At the rev-vdW-DF2 level, the reaction SiH2Cl2* → SiHCl2* + H* on Si-terminated CoSi2(111) precovered with 3.4 acac per nm² (1.49 nm² cell, acac: acetylacetonate) (remark: the layer has a lower arrangement that the search missed; the surface itself rearranges; counts from the reactant's rearranged layer; the top may be too high, as its layer is in a higher form than the reactant's) shows a Si-H bond length in the transition state (breaking bond) of 1.65 Å, a ν‡ (magnitude of the imaginary frequency, fixed slab) of 457 cm⁻¹, a transition-state net Bader charge of the adsorbate of -0.44 e and a ZPE difference between transition state and initial state of -0.13 eV.
According to rev-vdW-DF2, the dissociation of adsorbed SiH₃OCH(CH₃)₂ into adsorbed SiH₂OCH(CH₃)₂ and H on Si/Ti-terminated C54 TiSi₂(131) (a < b < c setting) has a Si-H bond length in the transition state (breaking bond) of 1.88 Å, a ν‡ (magnitude of the imaginary frequency, fixed slab) of 216 cm⁻¹ and a transition-state net Bader charge of the adsorbate of -0.70 e.
At the rev-vdW-DF2 level, the reaction Si2H6* → SiH3SiH2* + H* on Si-terminated PtSi(011) (axes b < a < c) precovered with 3.8 CH2CHCH2 per nm² (periodic surface cell of 1.58 square nanometres) (remark: the saddle has no imaginary mode on a rigid slab; the barrier may be too low, as DFT didn't follow the whole path) shows a Si-H bond length in the transition state (breaking bond) of 1.75 Å, a transition-state net Bader charge of the adsorbate of 0.12 e and a ZPE difference between transition state and initial state of -0.01 eV.
According to rev-vdW-DF2, the reaction Si3H8* → SiH3SiHSiH3* + H* on Si/Ti-terminated Ti5Si3(0001) (remark: the program warned about an electronic state; it probably has a faster way to split) has a Si-H bond length in the transition state (breaking bond) of 2.44 Å, a ν‡ (magnitude of the imaginary frequency, fixed slab) of 362 cm⁻¹, a transition-state net Bader charge of the adsorbate of -1.04 e and a ZPE difference between transition state and initial state of -0.06 eV.